RPBE on r2SCAN geometries gives Bi_W in a-WSi2 (mean across local environments, one per site) (remark: not checked against measurements; a learned potential made the glass; some hops don't start from their lowest state; some hops differ from the host atom's; other atoms move most in some hops; some hops end in hardly any well; sites were chosen for an easy hop of the host's atom) an activation energy of the vacancy hop relative to W's own (barrier difference less binding) of -2.51 eV.